DFT results

FeGe2 [I4/mcm] by r2SCAN, for the best-conducting or the mean polarisation (remark: above a zero of ε1 at 0.29 eV that is too damped to count) => lowest plasmon energy (best-conducting or mean polarization) 18.97 eV
Ac3SnSe2 [P-3m1] by r2SCAN+rVV10, for the best-conducting or the mean polarisation (remark: above a zero of ε1 at 1.11 eV that is too damped to count) => lowest plasmon energy (best-conducting or mean polarization) 11.53 eV
CaGe [Cmcm] by r2SCAN, for the best-conducting or the mean polarisation (remark: above a zero of ε1 at 0.95 eV that is too damped to count) => lowest plasmon energy (best-conducting or mean polarization) 13.17 eV
FeCo5Ga4 [R-3m], wavelength: 633, thickness: 10 by r2SCAN, for the best-conducting or the mean polarisation (remark: above a zero of ε1 at 1.41 eV that is too damped to count) => lowest plasmon energy (best-conducting or mean polarization) 18.20 eV